First-principles data

At the r²SCAN level, winstanleyite (TiTe3O8) (T = 300 K) shows a median free path of the heat carriers of 4.3 nm, a thermal-conductivity-weighted median phonon group velocity of 2.0 km/s and a median τ of heat-carrying phonons of 2.2 ps.